Formula, Symmetry, System, Theory, Surface formation energy [J/m2]
orthorhombic NiGe, Pnma, "(001) surface, 11.5 Å film", SevenNet-0 (machine-learned potential), 0.96